DFT results

Within revTPSS, HfTa2C3 (#164) is found to have a density of states within about 0.4 eV of the Fermi level of 0.284 states/eV per atom. PdSe (P-3m1) was studied in DFT (PBEsol), where its density of states within about 0.4 eV of the Fermi level equals 0.526 states/eV per atom.